DFT results

| Formula | Space group | System | Theory | Result |
|---|---|---|---|---|
| trigonal Pb$_{3}$C$_{2}$Ge | P3m1 | - | WC | density of states within about 0.2 eV of the Fermi level 0.242 states/eV per atom |
| orthorhombic Al$_{4}$PSb$_{2}$As | Pmm2 | at p = 2 GPa | DFT-PBEsol | lowest optical phonon at the zone centre (negative if imaginary) 57.56 cm⁻¹ |